First-principles data

[r²SCAN] In2Si2O7 (space group Fd-3m): electrons per atom (filled shells, O 2p) = 5.0, band centre from the valence band top (filled shells, O 2p) = -3.14 eV
[r²SCAN] MnNi3Ga2 (space group P4/mmm, #123): electrons per atom (filled shells, Ga 4p) = 2.5, band centre from the Fermi level (filled shells, Ga 4p) = -4.61 eV
[r²SCAN] SrPd5Au7 (space group Imm2, #44): electrons per atom (filled shells, Pd 4d) = 9.4, band centre from the Fermi level (filled shells, Pd 4d) = -2.36 eV, electrons per atom (filled shells, Au 5d) = 9.8, band centre from the Fermi level (filled shells, Au 5d) = -3.97 eV
[r²SCAN+U] CuGaCrO4 (space group P4_122, #91): electrons per atom (filled shells, Cr 3d) = 4.1, band centre from the valence band top (filled shells, Cr 3d) = -2.15 eV, electrons per atom (filled shells, O 2p) = 5.0, band centre from the valence band top (filled shells, O 2p) = -3.56 eV
[r²SCAN+rVV10] AgC2S2O6F6 (space group P-1, #2): electrons per atom (filled shells, Ag 4d) = 9.4, band centre from the valence band top (filled shells, Ag 4d) = -2.40 eV, electrons per atom (filled shells, C 2p) = 1.4, band centre from the valence band top (filled shells, C 2p) = -8.14 eV, electrons per atom (filled shells, S 3p) = 1.4, band centre from the valence band top (filled shells, S 3p) = -6.30 eV
[r²SCAN+rVV10] GaGeAt (space group Cmcm, #63): electrons per atom (filled shells, Ge 4p) = 2.8, band centre from the valence band top (filled shells, Ge 4p) = -3.51 eV, electrons per atom (filled shells, At 6p) = 5.0, band centre from the valence band top (filled shells, At 6p) = -3.39 eV
[r²SCAN] LiCe2GaS5 (space group Cmc2_1, #36): electrons per atom (filled shells, S 3p) = 4.7, band centre from the valence band top (filled shells, S 3p) = -3.20 eV
[r²SCAN+rVV10] SrYAuTe3 (space group P2_1/m, #11): electrons per atom (filled shells, Y 4d) = 1.9, electrons per atom (filled shells, Au 5d) = 9.8, band centre from the valence band top (filled shells, Au 5d) = -4.23 eV, electrons per atom (filled shells, Te 5s) = 1.8, band centre from the valence band top (filled shells, Te 5s) = -11.18 eV, electrons per atom (filled shells, Te 5p) = 4.8
[r²SCAN+rVV10] Ba2PdZn (space group R3m, #160): electrons per atom (filled shells, Ba 5p) = 6.0, band centre from the Fermi level (filled shells, Ba 5p) = -14.34 eV, electrons per atom (filled shells, Pd 4d) = 9.7, band centre from the Fermi level (filled shells, Pd 4d) = -3.01 eV, electrons per atom (filled shells, Zn 3d) = 10, band centre from the Fermi level (filled shells, Zn 3d) = -7.46 eV
[r²SCAN+rVV10] Ca7SeCl12 (space group R-3, #148): electrons per atom (filled shells, Se 4p) = 5.5, band centre from the valence band top (filled shells, Se 4p) = -0.24 eV, electrons per atom (filled shells, Cl 3p) = 5.8, band centre from the valence band top (filled shells, Cl 3p) = -1.86 eV
[r²SCAN] Sr2LaSbO6 (space group Fm-3m, #225): electrons per atom (filled shells, Sb 5p) = 1.0, band centre from the valence band top (filled shells, Sb 5p) = -3.77 eV, electrons per atom (filled shells, O 2p) = 5.0, band centre from the valence band top (filled shells, O 2p) = -1.63 eV
[r²SCAN] Li2PaCoH8 (space group P2/m, #10): electrons per atom (filled shells, H 1s) = 1.2, band centre from the Fermi level (filled shells, H 1s) = -5.35 eV